Simulation summary

When a Zn atom (neighbours O at 1.92, 1.94, 1.95 and 2.25 Å; H at 1.78 Å; nearest metal Zn at 2.92 Å; 1.78 Å from the defect) at interstitial H (charge 0; as H on metal; nearest metals Zn at 1.8 Å, Zn at 1.8 Å, In at 2.7 Å, Ga at 2.9 Å and In at 3.1 Å) in reduced-density amorphous InGaZnO$_4$ (ρ = 4.75 g cm⁻³) is calculated with HSE06 on r2SCAN geometries (remark: a learned potential made the glass; the structure isn't a minimum in HSE06; the isotropic part lacks core polarization; this form is never the stable one in HSE06), the isotropic ⁶⁷Zn hyperfine coupling constant is -64.2 MHz, the principal ⁶⁷Zn hyperfine coupling constant of smallest magnitude is -53.4 MHz, the intermediate-magnitude principal value of the ⁶⁷Zn hyperfine tensor is -58.8 MHz and the principal ⁶⁷Zn hyperfine coupling constant of largest magnitude is -80.4 MHz.